Simulation summary

Task: estimate the RPBE + a wind-force scattering model result for the Cu solute–vacancy exchange jump into a neighboring Ru site of Ru (ruthenium metal) (P63/mmc, hexagonal) (2.64 Å hop along (0.33, 0.67, 0.5) in fractional coordinates) (remark: the same calculation in r2SCAN missed its lab check; the calculated sign isn't robust; its sign is often wrong in transition metals).
Answer: electron-wind coefficient K, the wind's effective charge times the resistivity (negative if pushed along the electron flow) (current along the jump) 20 μΩ cm

Task: estimate the PBEsol + a wind-force scattering model result for the Sn solute–vacancy exchange jump into a neighboring Al site of Al (aluminium) (Fm-3m, cubic) (2.83 Å hop along (0, 0.5, 0.5) in fractional coordinates) (remark: the same calculation in r2SCAN missed its lab check).
Answer: electron-wind coefficient K, the wind's effective charge times the resistivity (negative if pushed along the electron flow) (current along the jump) -183 μΩ cm

Task: estimate the LAK + a wind-force scattering model result for the Ge solute–vacancy exchange jump into a neighboring Au site of Au (gold) (Fm-3m, cubic) (2.92 Å hop along (0, 0.5, 0.5) in fractional coordinates) (remark: the same calculation in r2SCAN missed its lab check).
Answer: electron-wind coefficient K, the wind's effective charge times the resistivity (negative if pushed along the electron flow) (current along the jump) -471 μΩ cm